DFT results

Nb(CH3NCH2) adsorbed on Si-terminated NbSi2(10-12) was studied in rev-vdW-DF2, where its shortest Nb–Si bond length between adsorbate and surface equals 2.58 Å, its nearest-neighbor distance from adsorbate Nb to surface Nb equals 3.05 Å, its shortest C–Si bond length between adsorbate and surface equals 1.95 Å, its r_max(C–H), adsorbate-internal bonds equals 1.11 Å, its intra-adsorbate Nb–N bond length equals 2.00 Å and its r_max(C–N), adsorbate-internal bonds equals 1.47 Å.